{"formula": "C7H11N3O2S", "sg": "P-1", "xc": "r²SCAN+rVV10", "enthalpy of formation [eV atom⁻¹]": -0.12}
{"formula": "Ti2W", "sg": "I4/mmm", "xc": "DFT-r2SCAN", "unscreened Drude plasma energy [eV]": 4.93, "smallest eigenvalue of the unscreened plasma frequency tensor [eV]": 3.58, "first (lowest) plasmon energy [eV]": 20.76, "localised surface plasmon Q factor (−ε_1/ε_2) for 633 nm light": 0.08, "solar-weighted absorptance of an optically thick sample [%]": 42, "daylight transmission at 10 nm thickness [%]": 23}
{"formula": "KLi4Ag3Cl12", "sg": "Im-3", "xc": "DFT-r2SCAN", "Fermi-level density of states [per eV per atom]": 0.74}
{"formula": "PbLa2Br8", "sg": "C2/m", "xc": "r²SCAN+rVV10", "in-plane conduction-band effective mass [mₑ]": 5.5, "DOS effective mass m_d* of the conduction band [mₑ]": 3.2, "N_c at room temperature [per cm³]": 1.5e+20, "energy difference between the first and second conduction bands [eV]": 0.00, "hole effective mass [mₑ]": 1.4, "effective mass of holes within the layers [mₑ]": 0.91}
{"formula": "CsFePuS3", "sg": "P2_1/m", "xc": "r²SCAN+rVV10", "Fermi-level density of states [per eV per atom]": 0.12}
{"formula": "KVO2Cl", "sg": "P2_1/m", "xc": "r²SCAN+U", "d_NN(V–O) [Å]": 1.64, "d_NN(V–Cl) [Å]": 2.36, "d_NN(K–O) [Å]": 2.67}
{"formula": "rubidium copper trichloride (RbCuCl3)", "sg": "C2/c", "xc": "DFT-HSE06", "max. abs. magnetic moment per Cu atom (within atomic spheres) [μ_B]": 0.66, "max. abs. magnetic moment per Cl atom (within atomic spheres) [μ_B]": 0.13}
{"formula": "La5Y11O24", "sg": "P1", "xc": "DFT-r2SCAN", "rigidity modulus [GPa]": 55.2, "modulus of elasticity in tension [GPa]": 146, "Poisson's ratio ν": 0.32, "theoretical density [g/cm^3]": 5.34, "bulk modulus [GPa]": 136, "A_U": 0.12}
{"formula": "LiTl", "sg": "Pm-3m", "xc": "DFT-r2SCAN", "remark": "metallic, and in good metals electrons carry most of the heat", "B/G": 1.83, "longitudinal acoustic velocity [km s⁻¹]": 2.55, "transverse wave speed c_T [km s⁻¹]": 1.43, "Debye sound velocity v_D [km s⁻¹]": 1.60, "θ_Debye [K]": 174, "lower limit of lattice thermal conductivity [W/mK]": 0.40}
{"formula": "FeRu3Ga2", "sg": "P4/mmm", "xc": "DFT-r2SCAN", "d_NN(Fe–Ru) [Å]": 2.57, "d_NN(Ru–Ga) [Å]": 2.58}
{"formula": "TiCo3Ga2", "sg": "P-3m1", "xc": "DFT-r2SCAN", "remark": "metallic, and in good metals electrons carry most of the heat", "B/G": 1.73, "longitudinal acoustic velocity [km s⁻¹]": 6.12, "transverse wave speed c_T [km s⁻¹]": 3.49, "Debye sound velocity v_D [km s⁻¹]": 3.88, "θ_Debye [K]": 504, "lower limit of lattice thermal conductivity [W/mK]": 1.4}
{"formula": "CaMg2MnSe4", "sg": "I4/mmm", "xc": "DFT-r2SCAN", "calculated electronic band gap [eV]": 1.78}